{"compound": "amorphous SiO2 with 4.1 OH per nm²", "system": "bis(ethylcyclopentadienyl)ruthenium adsorbed on a full inhibitor layer of bis(dimethylamino)dimethylsilane (bound by SiMe2(NMe2)2 + H* → SiC4H12N* + C2H7N; 2.1 per nm²), 1.45 nm² cell", "method": "r²SCAN+rVV10", "remark": "one patch of a glass that a learned potential made; the slab has a lower form", "shortest distance from the molecule's H to an inhibitor's H [Å]": 2.22, "height of the precursor's Ru above the undisturbed layer's top heavy atom [Å]": 1.3, "net Bader charge of the adsorbed molecule [e]": 0.00}
{"compound": "silicon carbodiimide nitride (Si2CN4)", "space_group": "#41", "system": "arsenic interstitial (As_i), chemical potentials referenced to the elemental phases", "method": "HSE", "remark": "a lower state may be missing; not checked against measurements", "formation energy with Fermi level in mid gap [eV]": 3.91, "most stable charge with Fermi level in mid gap [e]": 0.00, "formation energy with Fermi level at valence band top (charge +3) [eV]": -0.51, "formation energy with Fermi level at valence band top (charge +2) [eV]": 0.24, "formation energy with Fermi level at valence band top (charge +1) [eV]": 1.56, "formation energy with Fermi level at valence band top (charge 0) [eV]": 3.91}
{"compound": "amorphous InGaZnO4 (cooled at 270 K/ps)", "system": "Ga atom (bonded to 4 O; 3.26 Å from the defect) at an O vacancy holding one H (charge -1; as H on metal; the missing O was bonded to 1 In, 1 Ga and 1 Zn; nearest metals Zn at 1.5 Å, Ga at 2.0 Å, In at 2.8 Å, In at 3.2 Å and Ga at 3.3 Å)", "method": "HSE06 on r²SCAN geometries", "remark": "such values missed their lab check; a learned potential made the glass; it may ionize in a larger cell; metals trap two of the electrons, and in HSE06 such forms are almost never as stable as charge +1; the sign means little, as η is near 1", "quadrupole coupling C_Q of ⁷¹Ga [MHz]": 9.8}
{"compound": "Pd2Al3", "space_group": "#164", "system": "chlorine displaced off-center from the palladium lattice site", "method": "r²SCAN", "relaxation volume (180-site supercell) [Å³]": 11.3, "distance from the defect atom to the nearest Al atom [Å]": 2.16, "displacement of the Cl defect atom from the center of its site [Å]": 0.73, "Bader charge of the Cl defect atom [e]": -1.08}
{"compound": "gas-phase negative ion formation via e⁻ + RhH2Cl → RhHCl⁻ + H", "method": "ωB97M-V//ωB97X-D3(BJ)", "remark": "not checked against measurements; a species has a lower, rearranged form", "thermochemical threshold energy at 0 K [eV]": 0.43}
{"compound": "4H-silicon carbide", "system": "substitutional calcium on the silicon site (CaSi), 4H, Si(k) site, charge state +1, 3 unpaired electrons, free-carrier scattering neglected, defect concentration 1 × 10²⁰ cm⁻³", "method": "r²SCAN + T-matrix and Boltzmann transport", "remark": "this method missed its lab check on dopants that give free carriers; the defect's scattering is probably a little low; leaves out scattering by the defect's spin or reorientation", "lattice thermal conductivity at 300 K (perpendicular to c) [W/(m K)]": 163, "lattice thermal conductivity at 300 K (along c) [W/(m K)]": 142}
{"compound": "gaseous SeCl2", "system": "name: selenium dichloride", "method": "ωB97M-V//ωB97X-D3(BJ)", "Se 4p share of the extra electron's orbital in the relaxed anion [%]": 80, "Cl 3p share of the extra electron's orbital in the relaxed anion [%]": 20, "root-mean-square radius of the extra electron's orbital in the relaxed anion [Å]": 1.7}
{"compound": "polar orthorhombic Hf0.5Zr0.5O2 (space group 29) with cation-site Al at 6.25% and compensating O vacancies on 1.56% of the O sublattice", "system": "(111) film, ε_xx = ε_yy = 0%, single SQS cell (Hf15Zr15Al2O63), lowest unconstrained switching pathway found, 32 f.u. switched", "method": "GGA-PBEsol", "remark": "not checked against measurements; the saddle is unconfirmed", "switching barrier [meV per formula unit]": 24.4}
{"compound": "aqueous cleavage of the Si-O bond of Si(OH)2-O in the ring Si(OH)2O(Si(OH)2O) (a cluster model of strained SiO2) by water (helped by H3PO4)", "system": "associative attack at 1 molar etchant, with 3 more water molecules included explicitly", "method": "ωB97M-V/C-PCM//B3LYP-D4", "remark": "this method missed its lab check", "Gibbs energy barrier at 25 °C (largest rise from the reactants or any minimum reached first) [kJ/mol]": 37.2, "log10 of the Eyring rate per bond in s⁻¹ (25 °C, 1 mol/L of etchant)": 6.3}
{"compound": "Si-N cleavage reaction in the SiN_x wet etch by aqueous HF (model cluster Si(NHSiH3)2(NH2)-NHSiH3)", "system": "associative attack at 1 molar etchant, with 3 more water molecules included explicitly", "method": "B3LYP-D4/C-PCM", "remark": "this method missed its lab check; probably overstates the barrier, as another protonated group would leave first; ωB97M-V's Si-N barriers are far below those from measured etch rates", "Gibbs energy rise at 25 °C (between the two points that set ωB97M-V's barrier) [kJ/mol]": 60.6}
{"compound": "adsorbate-free anatase TiO2(101)", "system": "reaction Ti* + TaCl5(g) → [1 Ta in Ti's place, with 1 Cl adsorbed]* + TiCl4(g) at a top Ti atom (originally bonded to 5 O), lateral cell area of 1.55 nm²", "method": "ωB97M-V//r²SCAN+rVV10", "remark": "not checked against measurements", "reaction energy of the conversion [eV]": -1.20}
{"compound": "amorphous In-Ga-Zn oxide (In:Ga:Zn = 1:3:6)", "system": "Ga atom (neighbours O at 1.85, 1.91 and 1.92 Å; nearest metal Ga at 3.11 Å; 1.71 Å from the defect) with the most spin in its sphere at an O vacancy (charge +1; the missing O was bonded to 1 In, 2 Ga and 1 Zn; nearest metals Ga at 1.7 Å, Zn at 2.2 Å, In at 2.6 Å, Ga at 2.8 Å and Ga at 3.1 Å)", "method": "HSE06 on r²SCAN geometries", "remark": "a learned potential made the glass; this form is never the stable one in HSE06", "net s spin on the atom (in its PAW sphere) [electrons]": 0.122, "net p spin on the atom (in its PAW sphere) [electrons]": 0.095, "net d spin on the atom (in its PAW sphere) [electrons]": 0.008}